Task: estimate the r²SCAN+rVV10 result for the reaction H* + H* → H2(g) (recombinative desorption) at neighbouring atoms of two dimers in one row (Si-H and Si-H) on otherwise clean Si(001) surface in its 2×1 reconstruction under +1.5% in-plane strain (2.44 nm² cell) (remark: a bare dimer is flat rather than buckled in some state; on this stretched face a flat dimer may be lower).
Answer: ZPE contribution to the activation energy -0.10 eV and zero-point energy correction to the reaction energy to the separated products -0.16 eV

Task: estimate the r²SCAN+rVV10 result for the reaction O-H* + Si(nPr)(OMe)3 → O-Si(nPr)(OMe)2* + MeOH (first ligand exchange) on alpha-cristobalite SiO₂ (101) surface, single silanol coverage 4.9 /nm² (1.63 nm² cell).
Answer: ΔE_ZPE of the intrinsic activation barrier (adsorbed state → TS) -0.14 eV, difference in zero-point energy between the transition state and the separated reactants -0.12 eV, zero-point vibrational energy (ZPVE) correction to the adsorption energy of the reactant before it reacts 0.02 eV and zero-point vibrational energy (ZPVE) correction to the reaction energy between separated reactants and separated products -0.03 eV